First-principles data

(10-10) Ca3STe2 surface (P63/mmc), 11.0 Å film / DFT (LDA) (remark: doubtful: it includes the strain energy of another functional's geometry) / surface energy 1.0 J/m2
(010) orthorhombic gadolinium trifluoride surface, 10.4 Å film / N12 / largest spin moment on one atom 6.787 μB
Ag6BiPSe8 (F-43m) / DFT-HSE06 (remark: doubtful: it includes the strain energy of another functional's geometry) / formation energy -0.1 eV/atom
Sn2GeSi4C3 (Cm) / DFT-HSE06 / density of states within about 0.4 eV of the Fermi level 0.131 states/eV per atom
HgI2Cl (P1), Se substituting for I (SeI) (site 3 of 4), 1 in 16 / DFT (LDA) / net spin moment of the cell 1 μB / largest spin moment on one atom 0.583 μB
KNaMg2P2 (P4mm), neutral Na-on-Mg antisite, 24-atom cell / DFT-r2SCAN / net spin moment of the cell 1 μB / largest spin moment on one atom 0.168 μB
yttrium scandium indium nitride YScInN3 (Pmmn), (010) face, 11.8 Å film / PET-OMat-S (machine-learned potential) / surface energy 0.8 J/m2
cesium palladium hydride Cs3PdH5 (P4/mbm), neutral vacancy on the H sublattice (VH) (1-fold site), 36-atom cell, from the pure elements / SevenNet-l3i5 (machine-learned potential) / formation energy 0.6 eV
NbW4CN4 (P3m1), P substituting for N (PN) (site 3 of 4), 25% P / r²SCAN+SOC / density of states within about 0.4 eV of the Fermi level 0.452 states/eV per atom
titanium iridium germanide Ti2IrGe2 (C2/m), (100) face, 8.7 Å film / DFT-HSE06 / work function 4.4 eV
bismuth indium oxide Bi3InO6 (R-3), Zn substituting for In (ZnIn) (site 2 of 2), 1 in 4 / DFT-HSE06 / calculated widest gap near the Fermi level 2.998 eV / calculated gap between filled and empty levels 0.000 eV / net spin moment of the cell 1 μB / largest spin moment on one atom 0.093 μB
NbAu4 intermetallic, slab model of the (0001) surface, about 12 Å thick ({111} on the underlying cubic axes), with Hg for the outermost Au / WC / work function 4.4 eV